{"formula": "cubic SrLaNi2O6", "sg": "No. 225", "case": "(211) facet", "xc": "r²SCAN", "surface formation energy [J m⁻²]": 1.4}